## LaGa₂ intermetallic (No. 191), (0001) biaxial strain, ε∥ = +1%, ε⊥ = 0
PET-OMat-S (machine-learned potential) results
energy relative to the unstrained structure: 2.445 meV atom⁻¹
average in-plane normal stress (+ tensile, − compressive): 1.620 GPa

## TiWTe8 (P422), -2.4% biaxial strain in the (001) plane
DFT (PBEsol) results
remark: doubtful
energy relative to the unstrained structure: 12.95 meV atom⁻¹

## beta-silver bismuth selenide, biaxially strained by -0.8% in the (101̄0) plane
PET-OMat-S (machine-learned potential) results
energy relative to the unstrained structure: 0.751 meV atom⁻¹
average in-plane normal stress (+ tensile, − compressive): -0.596 GPa

## Ge3SiO8 (Cmmm), +1% biaxial strain in the (001) plane
DFT (PBEsol) results
energy relative to the unstrained structure: 2.018 meV atom⁻¹
average in-plane normal stress (+ tensile, − compressive): 3.771 GPa

## wurtzite copper(I) chloride (No. 186), biaxially strained by -0.5% in the (0001) plane
GFN1-xTB (tight binding) results
energy relative to the unstrained structure: 0.235 meV atom⁻¹
average in-plane normal stress (+ tensile, − compressive): -0.363 GPa

## PZT 50/50 (No. 99), biaxially strained by -1.2% in the (110) plane
PET-MAD-S 1.6 (machine-learned potential) results
energy relative to the unstrained structure: 2.668 meV atom⁻¹
average in-plane normal stress (+ tensile, − compressive): -2.666 GPa

## theta-alumina (No. 12), biaxially strained by +1.5% in the (001) plane
DFT (PBE) results
remark: doubtful
energy relative to the unstrained structure: 5.069 meV atom⁻¹

## Ga₃Al₄PAs₆ (No. 8), biaxially strained by +2% in the (100) plane
PET-MAD-S 1.6 (machine-learned potential) results
energy relative to the unstrained structure: 8.227 meV atom⁻¹
average in-plane normal stress (+ tensile, − compressive): 2.866 GPa